[r2SCAN meta-GGA] SnSiO4 in R-3m, at 8 GPa: change in volume = -5.910 %
[DFT (PBE)] Zn2SSe in P-4m2: bulk modulus = 64 GPa